Calculated properties

## amorphous In-Ga-Zn oxide (In:Ga:Zn = 3:2:1), O atom (bonded to 4 In at 2.12 to 2.50 Å), defect-free, quenched sample 6
r²SCAN results
remark: such values missed their lab check; a learned potential made the glass
¹⁷O quadrupole coupling constant (C_Q): 3.90 MHz
ηQ: 0.15

## Si–Ge bond cleavage in SiF3-Ge(GeH3)3 (a cluster model of SiGe) by HF2⁻ in aqueous solution, 3 additional explicit H₂O, etchant at 1 mol L⁻¹, associative reaction path
r2SCAN-D4/SMD//B3LYP-D4 results
remark: this method missed its lab check; no saddle was found, so a constrained structure stands in for it
Gibbs free energy of the first transition state (Si-F bond formation) relative to the separated reactants at 25 °C: 29.5 kJ mol⁻¹